First-principles data

Compound; Space group; Method; Density of states within about 0.2 eV of the Fermi level [states/eV per atom]; Mean Fermi velocity [10⁵ m/s]
RhRuReGe; F-43m; WC; 1.832; 1.813